1. ordered Sn0.25Si0.75O2 (#65), substitutional silver on the silicon site (site 2 of 2), 1 in 6: DFT-r2SCAN length of lattice vector a 6.187 Å, unit-cell edge length b 6.462 Å, lattice parameter c 5.696 Å, average distance from the impurity site to the 6 nearest atoms 2.032 Å, relative variation of the volume per atom 7.628 %
2. In4TeSeS2 (#8), freestanding sheet, 1 layer: vdW-DF-cx cleavage energy E_cl 0.29 J/m2